According to PET-OMat-S (machine-learned potential), Co3Ti3GeSi2 (P-62m, #189) has a V/N of 13.3 Å³ per atom.

According to PET-OMat-S (machine-learned potential), Mg4SiGe3N8 (P1, #1) has a V/N of 11.8 Å³ per atom.